r2SCAN meta-GGA gives AgS2O7 (P-1) (at 300 K) a median free path ℓ of the phonons that carry heat of 7.3 nm, a κ-weighted median phonon speed of 2.0 km/s and a median relaxation time of heat-carrying phonons of 3.3 ps.
r2SCAN meta-GGA gives ZrPd5Pt2 (Pbam) an EFG V_zz (Pt) of -6.90 ×10²¹ V/m² and an EFG asymmetry (Pt) of 0.78.
r2SCAN with HSE06 band edges predicts that the CrSi/6H-SiC (0001) metal-semiconductor junction (remark: this method failed its lab check) has an n-type Schottky barrier of 0.91 eV and a p-type Schottky barrier of 2.00 eV.
r2SCAN+SOC gives SrMnRuAs2 (I-4m2) a magnetic anisotropy constant K of 0.34 MJ/m³ and an E_MCA of 0.21 meV per magnetic atom.